Computed values

r2SCAN+rVV10 run on a shorted capacitor of wurtzite Al0.67Sc0.33N (0001) between Pt(111) electrodes, 8 cation planes thick, ordered alloy with zigzag chains of the rarer cation, fcc Pt strained to fit the film, single domain, with 1/3 O added for each outermost cation at its top interface, polarized toward the top interface, at the interface that the polarization points away from (remark: not checked against measurements; an interface reacted) finished: interlayer spacing between the last cation layer of the film and the first electrode layer = 2.56 Å, first-layer buckling of the electrode = 0.42 Å, Bader charge summed over the near half of the electrode, per interface area = 0.44 e/nm², mean Bader charge q_Bader of the film's outermost N = -1.84 e, z(outermost N) − z(outermost cations) in the film (z pointing outward) = 0.48 Å
r2SCAN+rVV10 run on shorted Hf₀.₅Zr₀.₅O₂ FeCAP (Pca21 phase, (001) orientation) with RuAl(110) on both sides, 8 cation planes thick, ordered alloy, CsCl-type RuAl strained to fit the film, abrupt single-domain model, polarization counted from cubic fluorite, with 1/2 O added and 1/2 H added for each outermost cation at its top interface, polarized away from the top interface, at the interface that the polarization points toward (remark: not checked against measurements; the film reconstructed here) finished: interlayer spacing between the last cation layer of the film and the first electrode layer = 2.42 Å, first-layer buckling of the electrode = 0.50 Å, Bader charge summed over the near half of the electrode, per interface area = 0.37 e/nm², mean Bader charge q_Bader of the film's outermost O = -1.38 e, z(outermost O) − z(outermost cations) in the film (z pointing outward) = 0.89 Å
r2SCAN+rVV10 run on a shorted capacitor of polar (Pca21) HfO2 (001) between W(110) electrodes, 8 cation planes thick, bcc W strained to fit the film, abrupt single-domain model, polarization counted from cubic fluorite, with 1/2 N added for each outermost cation at its top interface, polarized toward the top interface, at the interface that the polarization points toward (remark: not checked against measurements) finished: interlayer spacing between the last cation layer of the film and the first electrode layer = 2.69 Å, first-layer buckling of the electrode = 0.44 Å, Bader charge summed over the near half of the electrode, per interface area = 4.50 e/nm², mean Bader charge q_Bader of the film's outermost N = -1.47 e, mean Bader charge q_Bader of the film's outermost O = -1.26 e, z(outermost N) − z(outermost cations) in the film (z pointing outward) = 1.53 Å
r2SCAN+rVV10 run on wurtzite Al₀.₆₇Sc₀.₃₃N(0001) thin-film capacitor with its top and bottom Au(001) electrodes shorted together, 8 cation monolayers, minority cation in zigzag chains, fcc Au lattice-matched to the film, abrupt monodomain model, interface on the head side of the polarization (remark: not checked against measurements) finished: interlayer spacing between the last cation layer of the film and the first electrode layer = 2.48 Å, first-layer buckling of the electrode = 0.25 Å, Bader charge summed over the near half of the electrode, per interface area = -4.60 e/nm², mean Bader charge q_Bader of the film's outermost N = -2.21 e, z(outermost N) − z(outermost cations) in the film (z pointing outward) = -0.47 Å